{"formula": "Ga + Hg system (two neutral atoms in free space)", "case": "lowest unrestricted SCF solution located", "xc": "scalar-relativistic r2SCAN", "expectation value of S² (0.35 Å apart)": 3.77, "expectation value of S² (0.4 Å apart)": 0.83, "expectation value of S² (0.45 Å apart)": 0.77, "expectation value of S² (0.5 Å apart)": 0.76, "expectation value of S² (0.6 Å apart)": 0.76, "expectation value of S² (0.7 Å apart)": 0.76}